Task: estimate the DFT-LDA result for a 2D sheet of CdI2-type iron(II) iodide (3-layer slab) (remark: not the ground state).
Answer: work function 5.0 eV